Simulation summary

With transition-state theory on optB88-vdW//r2SCAN+rVV10 (no better than guessing on published processes), we obtain for the initial uptake of tricarbonyl(trimethylenemethane)ruthenium after the inhibitor butanal (100 Pa; a layer with a one-molecule gap in each cell wherever it stays) on clean Ru(0001) compared with amorphous SiO2 with an OH density of 4.1 nm⁻² (p_precursor = 10 Pa) (remark: r2SCAN+rVV10 missed its lab check on sticking probabilities; first steps on ideal surfaces, not a film's selectivity; one patch of a glass that a learned potential made; the reference surface relaxed to a lower form; the slab has a lower form; this approach missed its lab check on selectivity; uptake on Ru(0001) is rough) a log10 of the uptake rate on Ru(0001) over that on SiO2 (150 °C) of 0.6.